Calculations on B2 Co1 Fe1 (P2_1/c) with GGA-PBEsol yield a ΔH_f of -0.45 eV per atom.